Simulation summary

| compound | symmetry | case | method | remark | result |
|---|---|---|---|---|---|
| rhombohedral BiSbSeTe2 | #160 | two-dimensional (2D) nanosheet, 1 layer thick | HSE06@PBE | doubtful | VBM depth below vacuum 5.24 eV |
| trigonal ZrSeTe | #156 | two-dimensional (2D) nanosheet, 1 layer thick | vdW-DF-C09 | - | D(E) averaged from about 0.2 eV below to about 0.2 eV above EF 0.236 states/eV per atom |